Simulation summary

Ir2MnRu3 in P2/m, No. 10
functional: PET-OMat-S (machine-learned potential)
transverse sound velocity v_t of the polycrystalline aggregate: 3.454 km s⁻¹
Debye temperature from elastic constants: 474.2 K

ordered Sn0.5Ge0.5Te in Pm, No. 6, In replacing Ge (In_Ge) (site 2 of 2), site fraction 1/8
functional: r²SCAN+rVV10+SOC
remark: doubtful: it includes the strain energy of another functional's geometry
energy of substitution: -0.69 eV

(100) ordered In0.6Ga0.4P surface in Imm2, No. 44, thickness t = 8.0 Å
functional: LDA
ionisation energy: 5.40 eV

ordered Ga0.25Al0.75As0.5Sb0.5 in Pm, No. 6
functional: r2SCAN
average volume per atom: 25.9 Å³/atom